{"formula": "a-InGaZnO4 at a low density of 5.24 g/cm³", "case": "In atom (bonded to 5 O; 3.74 Å from the defect) at an O vacancy (charge +2; the missing O was bonded to 2 Ga and 1 Zn; nearest metals Zn at 2.8 Å, Ga at 3.0 Å, Ga at 3.1 Å, Ga at 3.1 Å and Zn at 3.1 Å)", "xc": "LAK on r2SCAN geometries", "remark": "such values missed their lab check, which had only other elements; a learned potential made the glass; includes a lasting rearrangement of the glass", "quadrupole coupling C_Q of ¹¹⁵In [MHz]": -328}
{"formula": "amorphous In-Ga-Zn oxide (In:Ga:Zn = 5:1:3)", "case": "In atom (bonded to 6 O; 3.99 Å from the defect) at an O vacancy holding one H (charge +1; as H on metal; the missing O was bonded to 2 In, 1 Ga and 1 Zn; nearest metals In at 2.0 Å, In at 2.2 Å, Zn at 2.5 Å, Ga at 2.8 Å and Zn at 3.6 Å)", "xc": "LAK on r2SCAN geometries", "remark": "such values missed their lab check, which had only other elements; a learned potential made the glass; the structure isn't a minimum in HSE06", "quadrupole coupling C_Q of ¹¹⁵In [MHz]": -175}
{"formula": "amorphous indium gallium zinc oxide with an atomic ratio of In:Ga:Zn = 4:1:1", "case": "In atom (bonded to 6 O; 3.78 Å from the defect) at interstitial H (charge +1; as a hydroxyl; nearest metals Zn at 2.5 Å, In at 2.6 Å, Ga at 2.6 Å, In at 2.7 Å and In at 3.0 Å)", "xc": "LAK on r2SCAN geometries", "remark": "such values missed their lab check, which had only other elements; a learned potential made the glass", "quadrupole coupling C_Q of ¹¹⁵In [MHz]": -257}
{"formula": "amorphous indium gallium zinc oxide with an atomic ratio of In:Ga:Zn = 4:2:3", "case": "In atom (bonded to 6 O; 3.45 Å from the defect) at interstitial H (charge -1; as H on metal; nearest metals Zn at 1.6 Å, In at 1.9 Å, In at 2.4 Å, In at 3.1 Å and In at 3.2 Å)", "xc": "HSE06 on r2SCAN geometries", "remark": "such values missed their lab check, which had only other elements; a learned potential made the glass; usually not the lowest form at this charge; includes a lasting rearrangement of the glass", "quadrupole coupling C_Q of ¹¹⁵In [MHz]": -134}
{"formula": "amorphous InZnO_x (In/Zn = 1/1)", "case": "In atom (bonded to 5 O at 2.05 to 2.28 Å), defect-free, melt-quenched sample 1", "xc": "LAK on r2SCAN geometries", "remark": "such values missed their lab check, which had only other elements; a learned potential made the glass", "quadrupole coupling C_Q of ¹¹⁵In [MHz]": 183}
{"formula": "amorphous indium gallium zinc oxide with an atomic ratio of In:Ga:Zn = 10:1:1", "case": "In atom (bonded to 4 O at 2.01 to 2.06 Å), defect-free, melt-quenched sample 4", "xc": "LAK on r2SCAN geometries", "remark": "such values missed their lab check, which had only other elements; a learned potential made the glass; the sign means little, as η is near 1", "quadrupole coupling C_Q of ¹¹⁵In [MHz]": 84}
{"formula": "amorphous InGaO_x (In/Ga = 2/1)", "case": "In atom (bonded to 5 O at 2.02 to 2.26 Å), defect-free, melt-quenched sample 1", "xc": "HSE06 on r2SCAN geometries", "remark": "such values missed their lab check, which had only other elements; a learned potential made the glass", "quadrupole coupling C_Q of ¹¹⁵In [MHz]": 126}
{"formula": "amorphous In-Ga oxide (In:Ga = 3:1)", "case": "In atom (bonded to 6 O; 2.74 Å from the defect) at interstitial H (charge -1; as a hydroxyl; nearest metals In at 2.5 Å, In at 2.7 Å, In at 2.7 Å, In at 2.7 Å and In at 2.8 Å)", "xc": "LAK on r2SCAN geometries", "remark": "such values missed their lab check, which had only other elements; a learned potential made the glass; it may ionize in a larger cell; metals trap two of the electrons, and in HSE06 such forms are almost never as stable as charge +1", "quadrupole coupling C_Q of ¹¹⁵In [MHz]": -357}
{"formula": "amorphous indium gallium zinc oxide with an atomic ratio of In:Ga:Zn = 3:1:1", "case": "In atom (bonded to 5 O; to 6 O without the defect; 2.66 Å from the defect) (the higher in coupling of 2 such) at an O vacancy (charge +2; the missing O was bonded to 4 In; nearest metals In at 2.4 Å, Ga at 2.4 Å, In at 2.6 Å, In at 2.7 Å and In at 2.7 Å)", "xc": "HSE06 on r2SCAN geometries", "remark": "such values missed their lab check, which had only other elements; a learned potential made the glass; the structure isn't a minimum in HSE06; the sign means little, as η is near 1", "quadrupole coupling C_Q of ¹¹⁵In [MHz]": 321}
{"formula": "amorphous indium gallium zinc oxide with an atomic ratio of In:Ga:Zn = 1:1:2", "case": "In atom (with a share of the trapped electrons; neighbours O at 2.15, 2.16 and 2.24 Å; nearest metal In at 2.87 Å; 3.95 Å from the defect) at interstitial H (charge -1; as a hydroxyl; nearest metals Zn at 2.5 Å, Zn at 2.6 Å, Ga at 2.9 Å, In at 3.4 Å and Ga at 3.5 Å)", "xc": "HSE06 on r2SCAN geometries", "remark": "such values missed their lab check, which had only other elements; a learned potential made the glass; metals trap two of the electrons, and in HSE06 such forms are almost never as stable as charge +1; the sign means little, as η is near 1", "quadrupole coupling C_Q of ¹¹⁵In [MHz]": -303, "field-gradient asymmetry η": 0.90}
{"formula": "amorphous In-Zn oxide (In:Zn = 2:1)", "case": "In atom (bonded to 6 O; 3.38 Å from the defect) at an O vacancy holding two H (charge 0; as two H on metals; the missing O was bonded to 2 In and 2 Zn; nearest metals In at 2.1 Å, Zn at 2.2 Å, Zn at 2.3 Å, In at 2.3 Å and Zn at 3.3 Å)", "xc": "LAK on r2SCAN geometries", "remark": "such values missed their lab check, which had only other elements; a learned potential made the glass", "quadrupole coupling C_Q of ¹¹⁵In [MHz]": -278}
{"formula": "amorphous indium gallium zinc oxide with an atomic ratio of In:Ga:Zn = 1:2:1", "case": "In atom (bonded to 6 O; 3.95 Å from the defect) at interstitial H (charge +1; as a hydroxyl; nearest metals Ga at 2.3 Å, Zn at 2.4 Å, Ga at 2.5 Å, Zn at 2.7 Å and Ga at 2.9 Å)", "xc": "r²SCAN", "remark": "such values missed their lab check, which had only other elements; a learned potential made the glass", "quadrupole coupling C_Q of ¹¹⁵In [MHz]": 100, "field-gradient asymmetry η": 0.72}
{"formula": "amorphous In-Ga-Zn oxide (In:Ga:Zn = 3:2:1)", "case": "In atom (neighbours O at 2.08, 2.16, 2.18, 2.18 and 2.28 Å; H at 1.94 Å; nearest metal Ga at 3.09 Å; 1.94 Å from the defect) at an O vacancy holding one H (charge -1; as H on metal; the missing O was bonded to 3 In and 1 Ga; nearest metals Ga at 2.0 Å, In at 2.3 Å, In at 2.3 Å, In at 2.8 Å and Zn at 3.5 Å)", "xc": "r²SCAN", "remark": "such values missed their lab check, which had only other elements; a learned potential made the glass; it may ionize in a larger cell; metals trap two of the electrons, and in HSE06 such forms are almost never as stable as charge +1; includes a lasting rearrangement of the glass", "quadrupole coupling C_Q of ¹¹⁵In [MHz]": 160, "field-gradient asymmetry η": 0.56}
{"formula": "amorphous In-Ga-Zn oxide (In:Ga:Zn = 5:1:6)", "case": "In atom (bonded to 4 O; 2.20 Å from the defect) at an O vacancy (charge +2; the missing O was bonded to 2 In and 2 Zn; nearest metals In at 2.2 Å, Zn at 2.2 Å, Zn at 2.2 Å, In at 2.3 Å and Zn at 3.6 Å)", "xc": "HSE06 on r2SCAN geometries", "remark": "such values missed their lab check, which had only other elements; a learned potential made the glass; includes a lasting rearrangement of the glass", "quadrupole coupling C_Q of ¹¹⁵In [MHz]": -338}
{"formula": "amorphous In-Ga-Zn oxide (In:Ga:Zn = 2:1:2)", "case": "In atom (bonded to 4 O; to 5 O without the defect; 2.44 Å from the defect) at an O vacancy (charge +2; the missing O was bonded to 2 In, 1 Ga and 1 Zn; nearest metals Ga at 2.1 Å, Zn at 2.4 Å, In at 2.4 Å, In at 2.6 Å and Ga at 3.2 Å)", "xc": "HSE06 on r2SCAN geometries", "remark": "such values missed their lab check, which had only other elements; a learned potential made the glass", "quadrupole coupling C_Q of ¹¹⁵In [MHz]": -287}
{"formula": "amorphous In-Ga oxide (In:Ga = 1:1)", "case": "In atom (bonded to 6 O at 2.07 to 2.30 Å), defect-free, quenched sample 2", "xc": "r²SCAN", "remark": "such values missed their lab check, which had only other elements; a learned potential made the glass", "quadrupole coupling C_Q of ¹¹⁵In [MHz]": -269, "field-gradient asymmetry η": 0.48}
{"formula": "amorphous indium gallium zinc oxide with an atomic ratio of In:Ga:Zn = 1:3:2", "case": "In atom (with a share of the trapped electrons; neighbours O at 2.10, 2.13, 2.21 and 2.39 Å; nearest metal In at 2.90 Å; 1.77 Å from the defect) at an O vacancy holding one H (charge -1; as H on metal; the missing O was bonded to 2 In and 1 Ga; nearest metals In at 1.4 Å, In at 1.8 Å, Ga at 2.3 Å, Zn at 3.4 Å and Zn at 3.4 Å)", "xc": "LAK on r2SCAN geometries", "remark": "such values missed their lab check, which had only other elements; a learned potential made the glass; metals trap two of the electrons, and in HSE06 such forms are almost never as stable as charge +1", "quadrupole coupling C_Q of ¹¹⁵In [MHz]": -221, "field-gradient asymmetry η": 0.81}
{"formula": "amorphous In2O3", "case": "In atom (bonded to 6 O; 3.19 Å from the defect) at interstitial H (charge -1; as a hydroxyl; nearest metals In at 2.7 Å, In at 2.7 Å, In at 2.8 Å, In at 3.0 Å and In at 3.1 Å)", "xc": "r²SCAN", "remark": "such values missed their lab check, which had only other elements; a learned potential made the glass; it may ionize in a larger cell; metals trap two of the electrons, and in HSE06 such forms are almost never as stable as charge +1", "quadrupole coupling C_Q of ¹¹⁵In [MHz]": 189, "field-gradient asymmetry η": 0.36}
{"formula": "amorphous indium gallium zinc oxide with an atomic ratio of In:Ga:Zn = 2:1:1", "case": "In atom (bonded to 6 O; 3.48 Å from the defect) at an O vacancy (charge +2; the missing O was bonded to 3 In and 1 Zn; nearest metals Zn at 2.1 Å, In at 2.2 Å, In at 2.8 Å, In at 2.9 Å and Ga at 3.1 Å)", "xc": "HSE06 on r2SCAN geometries", "remark": "such values missed their lab check, which had only other elements; a learned potential made the glass; includes a lasting rearrangement of the glass", "quadrupole coupling C_Q of ¹¹⁵In [MHz]": -156}
{"formula": "amorphous indium gallium zinc oxide with an atomic ratio of In:Ga:Zn = 3:1:2", "case": "In atom (bonded to 6 O at 2.10 to 2.37 Å), defect-free, melt-quenched sample 2", "xc": "HSE06 on r2SCAN geometries", "remark": "such values missed their lab check, which had only other elements; a learned potential made the glass", "quadrupole coupling C_Q of ¹¹⁵In [MHz]": -265}
{"formula": "amorphous InZnO_x (In/Zn = 1/3)", "case": "In atom (bonded to 4 O and 1 H; to 5 O without the defect; 1.86 Å from the defect) at an O vacancy holding one H (charge +1; as H on metal; the missing O was bonded to 1 In and 3 Zn; nearest metals Zn at 1.9 Å, In at 2.1 Å, Zn at 2.3 Å, Zn at 2.8 Å and Zn at 3.2 Å)", "xc": "LAK on r2SCAN geometries", "remark": "such values missed their lab check, which had only other elements; a learned potential made the glass", "quadrupole coupling C_Q of ¹¹⁵In [MHz]": -274}